{"formula": "In", "sg": "No. 139", "xc": "PBE+D3(BJ)", "density of states within about 0.2 eV of the Fermi level [states/eV per atom]": 0.454, "mean Fermi velocity [10⁵ m/s]": 14.88, "elastic constant C11 [GPa]": 48.83, "elastic constant C12 [GPa]": 34.81, "elastic constant C13 [GPa]": 38.70, "elastic constant C33 [GPa]": 45.34, "observed": "C11 44.5 GPa (single crystal, 293 K), C12 40 GPa (single crystal), C13 41.51 GPa (tetragonal, single crystal, 300 K, adiabatic), C33 45.2 GPa (body-centered tetragonal, single crystal, 298 K, adiabatic)"}
{"formula": "TiWO4", "sg": "Cmmm", "case": "on the lattice of TiVO4", "xc": "DFT-PBE", "mean distance to the nearest neighbour [Å]": 1.928, "mean distance from the W site to its 6 nearest neighbours [Å]": 1.975}
{"formula": "MoSTe", "sg": "No. 160", "xc": "optB88-vdW", "volume [Å³/atom]": 22}
{"formula": "Li2BaSrH6", "sg": "P4/mmm", "xc": "DFT-PBEsol", "density [g/cm³]": 3.537, "mean distance to the nearest neighbour [Å]": 2.067, "lattice constant a [Å]": 3.856, "lattice constant c [Å]": 7.731, "mean distance from the H site to its 2 nearest neighbours [Å]": 1.930}
{"formula": "MoWS4", "sg": "P-6m2", "case": "-0.5% biaxial strain in the (0001) plane", "xc": "DFT-HSE06", "calculated smallest direct gap [eV]": 2.078, "observed": "unstrained Mo0.5W0.5S2 (alloy, P63/mmc): smallest direct gap 1.86 eV (300 K, A exciton transition energy, exciton binding not added)"}
{"formula": "CuO", "sg": "No. 64", "case": "-1.2% biaxial strain in the (001) plane", "xc": "rev-vdW-DF2", "density of states within about 0.2 eV of the Fermi level [states/eV per atom]": 0.782, "energy relative to the unstrained cell [meV/atom]": 1.933, "mean in-plane stress, positive in tension [GPa]": -2.252}
{"formula": "TiMg", "sg": "P4/mmm", "xc": "PET-OMat-S (machine-learned potential)", "volume [Å³/atom]": 19}
{"formula": "Cu2InGaO4", "sg": "P2/m", "xc": "DFT (LDA)", "remark": "without LO-TO splitting", "highest zone-center phonon frequency [cm-1]": 706}